DFT results

* MgTiRhTl (F-43m, No. 216): PET-OMAD-S+D3(BJ) (machine-learned potential) (remark: without LO-TO splitting) highest zone-center phonon frequency 313 cm-1
* MgMn3SeTe3 (C2, No. 5): PBEsol volume 28 Å³/atom
* VTi2SiC4 (P3m1, No. 156): AM05 volume 12 Å³/atom
* Zn6TiO8 (Fm-3m): HISS calculated band gap 4.3 eV